Calculated properties

Calculations on Ni migration by the vacancy mechanism in LaMg2Ni9 (R-3m) (path: the easiest) with r²SCAN on a learned potential's paths yield an activation barrier for hopping of 1.64 eV. Calculations on a potassium-on-barium substitution in BaLaAgSe₂S (No. 63) (in the growth regime where the defect forms most readily) with r²SCAN+rVV10 with HSE06 band edges (remark: further charges may be stable) yield a formation energy ΔE_f with the Fermi level at the center of the bandgap of -0.08 eV. With r²SCAN, we obtain for the (103) surface of La2Y2Sn2O (I4/mmm) (ending in half a plane of Y over La) a surface energy γ of 1.12 J m⁻². Calculations on an indium-on-hafnium substitution neighboring a lithium interstitial in monoclinic hafnium oxide with PBE0 (remark: some electrons of In_Hf–Li_i(-2) may be the host's own; some electrons of Li_i(-1) may be the host's own) yield a binding energy E_b for In_Hf[-] + Liᵢ[-] -> (In_Hf–Liᵢ)[2-] (positive if bound) of 0.30 eV. Calculations on strontium fluoroberyllate(010) (No. 14) (SrF termination above F) with r²SCAN yield an offset of occupied surface levels above the VB edge of 0.32 eV and a scalar surface stress ½ Tr f (positive if tensile) of 1.1 N/m.